- potassium silver zirconium fluoride (KAgZrF6) (P312), at a pressure of 20 GPa: r2SCAN frequency of the lowest Γ-point optical mode (negative values denote imaginary frequencies) -218.5 1/cm, orientationally averaged electronic relative permittivity εr,∞ 2.645, mean long-wavelength refractive index 1.626, extraordinary minus ordinary refractive index -0.091
- Gd2La2ON3 (Pm): PBEsol (remark: doubtful: the cell and its end members may not have kept one structure) energy of mixing ΔE_mix (reference states: GdLaO2 and GdLaN2, both in space group R-3m) -69.02 meV atom⁻¹
- Sc2PN (P4/mmm): HISS theoretical energy gap 0.00 eV
- rock-salt NbN: HSE06 density of electronic states g(E) within roughly 0.4 eV on either side of the Fermi level 0.353 states/eV per atom, highest Gamma-point phonon wavenumber of the calculated cell 498.0 1/cm
- silver mercury indium selenide (AgHg2InSe4) (I-42m): PBEsol C44 21.33 GPa, ν_VRH 0.375, vL (polycrystal) 3.218 km/s, shear sound speed (polycrystalline) 1.440 km/s, Debye characteristic temperature from elastic data 159.2 K
- intermetallic TiW6 (R-3m): HSE12s frequency of the lowest Γ-point optical mode (negative values denote imaginary frequencies) 141.7 1/cm
- yttrium aluminum chromium nitride (Y6Al2CrN3) (C2/m): PET-OMat-S (machine-learned potential) (remark: not the ground state) bulk modulus B0 74 GPa
- silver erbium sulfide (AgErS2) (R-3m), lattice parameters set to KErS2 values: optB86b-vdW+U net magnetic moment μ 0.75 μB per atom
- NaKS (F-43m): PET-OMAD-S (machine-learned potential) formation energy -1.03 eV per atom
- Ge7C (Amm2): GFN1-xTB (tight binding) V/N 21.5 Å³ per atom
- KBiIn2I5Cl (P1): PBEsol hole effective mass (harmonic mean over directions) 1.966 m_0, Voigt–Reuss–Hill shear modulus 1.88 GPa, Young's modulus E in the Hill approximation 5.34 GPa, ν_VRH 0.420, vL (polycrystal) 1.749 km/s
- LiMnSb (P4/nmm): PBEsol (remark: not the ground state) frequency of the lowest Γ-point optical mode (negative values denote imaginary frequencies) 56.56 1/cm
- intermetallic Ta2Sn (I4/mmm): r2SCAN crystallographic density Dx 14.03 g/cm^3, average nearest-neighbor distance 2.896 Å, lattice parameter along the a axis 3.543 Å, c 9.065 Å, Ta-site bond length averaged over the 14 nearest neighbours 3.112 Å
- barium ruthenium antimonide (BaRuSb) (P4/nmm): AM05 (remark: without LO-TO splitting) top zone-centre optical mode 217 1/cm
- B2 RhGa (Pm-3m): HSE12s theoretical energy gap 0.00 eV
- zinc-blende CdSe (F-43m), -1.5% uniaxial strain along [110]: bond-order (force field) (remark: without LO-TO splitting) top zone-centre optical mode 229 1/cm [experiment: unstrained CdSe (zincblende, F-43m): zone-centre TO phonon 169 cm⁻¹ (300 K)]
- luzonite-type InGa3N4, under uniaxial strain of -1% in the [110] direction: GFN1-xTB (tight binding) E_strained − E_unstrained 0.520 meV atom⁻¹, uniaxial tensile stress (negative in compression) -1.235 GPa
- intermetallic Au2Ag3 (R-3m): r2SCAN V/N 17.3 Å³ per atom
- calcium yttrium gold telluride (CaYAuTe3) (Cmcm): r2SCAN theoretical energy gap 0.90 eV
- francium barium fluoride (FrBaF3) (R3c): HSE06 V/N 25.8 Å³ per atom
- intermetallic YAgAu2 (I4/mmm): MACE-MPA-0 (machine-learned potential) bulk modulus B0 84 GPa
- orthorhombic SnSe (Pnma), +6.75% shear deformation between [010] and [100]: r2SCAN+rVV10 average nearest-neighbor distance 2.748 Å, shortest bond length from Se to its first coordination sphere 2.748 Å, d_max from Se to its first coordination shell 2.776 Å
- LaB2C2 (I4/mcm), lattice parameters set to YB2C2 values: rev-vdW-DF2 density of electronic states g(E) within roughly 0.2 eV on either side of the Fermi level 0.172 states/eV per atom
- intermetallic TiPd (P4/nmm): PBEsol+SOC (remark: doubtful) average Fermi velocity 2.367 10⁵ m/s